Simulation summary

| Crystal | Symmetry | Theory | CIE L* | CIE a* | Color parameter b* | Chroma in the CIE L*a*b* colour space |
|---|---|---|---|---|---|---|
| BaRhPdSn2 | I-4m2 | DFT (r2SCAN) | 70 | -3 | 0.00 | 3 |
| Ir9RhW2 | P4/mmm | DFT (r2SCAN) | 86 | 0.00 | 2 | 2 |